[Stillinger-Weber (force field)] Cd4S3Se in #156: volume = 25.5 Å³/atom